Calculated properties

At the r2SCAN+SOC level, AuRuSr2Zn6 [C2/m] shows a D(E) averaged from about 0.2 eV below to about 0.2 eV above EF of 0.337 states/eV per atom.